First-principles data

Crystal, Functional, Remark, "Calculated Eg,ins [eV]"
a-CaHfO3 on GaN, dielectric-dependent PBE0, a learned potential made the glass, 5.945
a-Y0.7B0.3O1.5 on GaN, dielectric-dependent PBE0, a learned potential made the glass, 6.492